SevenNet-l3i5 (machine-learned potential) gives ordered MnCo<sub>2</sub>In<sub>1.5</sub>Ga<sub>1.5</sub> (I4/mmm) an average volume per atom of 14.6 Å³/atom. DFT (r2SCAN) predicts that AlBN<sub>2</sub> (R3m) ([0001] axis strained uniaxially by -0.75%) has an average volume per atom of 8.1 Å³/atom.